Simulation summary

hexagonal ZrC<sub>2</sub> in P6/mmm, lattice parameters set to ZrB<sub>2</sub> values
functional: GGA-PBEsol
density of states within about 0.2 eV of the Fermi energy: 0.311 states/eV per atom
mean carrier speed at the Fermi energy: 8.186 10⁵ m/s

hexagonal MoHfN<sub>2</sub> in P-6m2
functional: r²SCAN
density of states within about 0.2 eV of the Fermi energy: 0.552 states/eV per atom
mean carrier speed at the Fermi energy: 2.694 10⁵ m/s
ħω_p (directional average): 3.637 eV
in-plane Drude plasma frequency: 3.851 eV
intraband plasma frequency ω<sub>p</sub> (E ∥ c): 3.165 eV
orientation-averaged ρλ product: 11.59 10⁻¹⁶ Ω m²

hexagonal Hf<sub>2</sub>CN in P-6m2
functional: r²SCAN
density of states within about 0.2 eV of the Fermi energy: 0.223 states/eV per atom

trigonal PtRu<sub>2</sub> in P-3m1
functional: GGA-PBEsol
density of states within about 0.2 eV of the Fermi energy: 1.026 states/eV per atom
mean carrier speed at the Fermi energy: 5.212 10⁵ m/s
Voigt–Reuss–Hill shear modulus: 172.8 GPa
Hill-averaged Young's modulus: 438.5 GPa
stiffness matrix element C11: 598.0 GPa
stiffness matrix element C12: 215.2 GPa

blue gold (In<sub>2</sub>Au), -3% isotropic strain within the (001) plane
functional: r²SCAN
density of states within about 0.2 eV of the Fermi energy: 0.319 states/eV per atom
mean carrier speed at the Fermi energy: 12.03 10⁵ m/s
⟨σ<sub>∥</sub>⟩ (tension positive): -2.679 GPa

B1 scandium arsenide, at a pressure of 15 GPa
functional: GGA-PBEsol
density of states within about 0.2 eV of the Fermi energy: 0.137 states/eV per atom
Voigt–Reuss–Hill shear modulus: 72.53 GPa
Hill-averaged Young's modulus: 187.1 GPa
stiffness matrix element C11: 354.3 GPa
stiffness matrix element C12: 45.68 GPa
stiffness matrix element C44: 41.38 GPa

AlB2-type niobium diboride in P6/mmm
functional: GGA-PBEsol
density of states within about 0.2 eV of the Fermi energy: 0.333 states/eV per atom
mean carrier speed at the Fermi energy: 8.294 10⁵ m/s
Voigt–Reuss–Hill shear modulus: 219.0 GPa
Hill-averaged Young's modulus: 529.2 GPa
stiffness matrix element C11: 617.6 GPa
stiffness matrix element C12: 123.3 GPa
lab value: Young's modulus = 630 GPa

PtCoO2 in R-3m
functional: r²SCAN
density of states within about 0.2 eV of the Fermi energy: 0.131 states/eV per atom

rock-salt YAs in Fm-3m
functional: optB86b-vdW
density of states within about 0.2 eV of the Fermi energy: 0.112 states/eV per atom

hcp zirconium
functional: GGA-PBE
density of states within about 0.2 eV of the Fermi energy: 1.020 states/eV per atom

antiperovskite InSc<sub>3</sub>C
functional: rev-vdW-DF2
density of states within about 0.2 eV of the Fermi energy: 0.147 states/eV per atom
Voigt–Reuss–Hill shear modulus: 84.69 GPa
Hill-averaged Young's modulus: 198.9 GPa
stiffness matrix element C11: 221.2 GPa
stiffness matrix element C12: 41.98 GPa
stiffness matrix element C44: 81.57 GPa

hexagonal boron phosphide (BP) in P6<sub>3</sub>/mmc
functional: GGA-PBE
density of states within about 0.2 eV of the Fermi energy: 0.273 states/eV per atom
mean carrier speed at the Fermi energy: 10.47 10⁵ m/s
energy relative to zinc blende: 1192 meV atom⁻¹